At the DFT (r2SCAN) level, Sc4Cu2AgGa [R-3m] shows a shortest Sc–Cu distance of 2.84 Å, a shortest Sc–Ga distance of 2.85 Å and a shortest Sc–Ag distance of 2.88 Å. According to DFT (r2SCAN), MgTaCoIr [F-43m] has a shortest Mg–Co distance of 2.68 Å, a shortest Mg–Ir distance of 2.68 Å and a shortest Ta–Co distance of 2.68 Å. According to r2SCAN+rVV10, YPo [Fm-3m] has a shortest Y–Po distance of 3.15 Å. According to DFT (r2SCAN), Mg3Au2Zn [Cmmm] has a shortest Mg–Au distance of 2.77 Å and a shortest Mg–Zn distance of 2.83 Å. At the DFT (r2SCAN) level, Tl2Cu2S3 [Pnma] shows a shortest Cu–S distance of 2.26 Å and a shortest Tl–S distance of 2.59 Å. According to DFT (r2SCAN), Y6CuS5 [C2/m] has a shortest Y–Cu distance of 2.74 Å and a shortest Y–S distance of 2.78 Å. According to DFT (r2SCAN), ZrNiZn2 [Cmcm] has a shortest Ni–Zn distance of 2.43 Å and a shortest Zr–Ni distance of 2.58 Å. At the DFT (r2SCAN) level, Sr2Ni5Zn5 [Pmmm] shows a shortest Ni–Zn distance of 2.46 Å, a shortest Zn–Zn bond length of 2.55 Å and a shortest Sr–Zn distance of 2.94 Å. According to DFT (r2SCAN), LaHoPdSe3 [P21/m] has a shortest Pd–Se distance of 2.55 Å, a shortest Ho–Se distance of 2.79 Å and a shortest La–Se distance of 3.00 Å. According to DFT (r2SCAN), Cs2TcH9 [P-62m] has a shortest Tc–H distance of 1.66 Å and a shortest Cs–H distance of 2.99 Å. At the DFT (r2SCAN) level, Y3Rh4Ge13 [Pm-3n] shows a shortest Rh–Ge distance of 2.48 Å, a shortest Ge–Ge bond length of 2.62 Å and a shortest Y–Ge distance of 3.12 Å. According to r2SCAN+rVV10, Cs2K3TlI6 [C2/m] has a shortest K–I distance of 3.47 Å, a shortest Tl–I distance of 3.59 Å and a shortest Cs–I distance of 3.72 Å. At the DFT (r2SCAN) level, Nb4SiC2S [P-6m2] shows a shortest Nb–C distance of 2.21 Å, a shortest Nb–S distance of 2.60 Å and a shortest Nb–Si distance of 2.65 Å. According to DFT (r2SCAN), Gd5Mg3 [P4/mmm] has a shortest Gd–Mg distance of 3.33 Å. At the DFT (r2SCAN) level, BaAu3As [I4mm] shows a shortest Au–As distance of 2.58 Å and a shortest Ba–Au distance of 3.50 Å. At the r2SCAN+rVV10 level, C12H14Cl4N2O2U [P-1] shows a shortest N–H distance of 1.02 Å, a shortest H–C distance of 1.08 Å, a shortest C–C bond length of 1.37 Å, a shortest U–O distance of 1.78 Å, a shortest H–Cl distance of 2.32 Å and a shortest U–Cl distance of 2.65 Å.